{"formula": "Nb_Al at the Σ5 (310)[001] STGB of CsCl-type RhAl", "case": "1 solute atom per 0.84 nm²", "xc": "r2SCAN meta-GGA", "remark": "not checked against measurements", "E_seg,min (from a substitutional site in bulk RhAl, negative if bound) [eV]": -1.13}